Computed values

MgZr2N3 (Immm); r²SCAN; spectral width of the transparent region above the lowest plasmon frequency 0.68 eV; width of the hyperbolic energy window 0.74 eV; CIELAB chroma 26; CIELAB lightness 52; a* (redness/greenness) 26; b* (yellowness/blueness) 6
MgO (Fm-3m), temperature: 300; Boltzmann equation in PET-OMat, on a structure that the potential relaxed and DFT didn't; κC/(κP + κC) at 300 K (phonon BTE, ML potential) 1.00 %; four-phonon scattering fraction for heat-carrying phonons at 300 K (BTE, MLIP) 12.0 %; MFP below which phonons contribute 50% of κ_lat at 300 K (ML potential, BTE) 33.2 nm; κL along a at 300 K (MLIP, BTE) 44.60 W/(m·K); phononic thermal conductivity κph parallel to the crystallographic b axis at 300 K from the BTE with a machine learning potential (MLP) 44.60 W/(m·K); κL,c(300 K) from MLIP + phonon BTE 44.60 W/(m·K); vs observed: thermal conductivity 36 W/(m K) (cubic)
BiRhS (P2_13); r2SCAN+rVV10; B0 125 GPa
Cs2LiCoH6 (P-3m1); r2SCAN+rVV10; shear modulus G 13 GPa; Young modulus 32 GPa
Co3Ge2As (P-62m); r²SCAN (remark: the magnetic order is undecided); magnetization M 0.00 μ_B/atom
YGeH (Cmcm), spin-orbit: if heavy; r²SCAN; r2SCAN resistivity of a square wire of width 8 nm at 300 K, including any spin-orbit correction 38.5 μΩ cm
NaLaAl4Si4 (C2/m); Meep, on r2SCAN; wire grid polarizer contrast ratio at 365 nm 39.9 dB; transmittance of the wire-grid polariser at a wavelength of 365 nm 63 %
NiO2 (Pnnm); r2SCAN+U; volume per atom 9.2 A^3/atom
Hf3TiN4 (R-3m); r²SCAN; volume per atom 11.1 A^3/atom
Cs3Ga2(AsO4)3 (Cm); r²SCAN; magnetization M 0.00 μ_B/atom
FeScF5 (C2/c); r2SCAN+U (remark: without LO-TO splitting); maximum zone-center phonon frequency (no LO-TO splitting) 584 cm^-1
Ti4In2CN (P-3m1), (10-10) slab; GGA-PBEsol; E_surf 1.86 J m⁻²